Simulation summary

compound, method, remark, separated-electrode WF [eV]
"crystalline W3MoN4 on amorphous HfO2, with 4.5 interfacial O atoms per nm²", DFT (r2SCAN), a learned potential made the glass, 5.913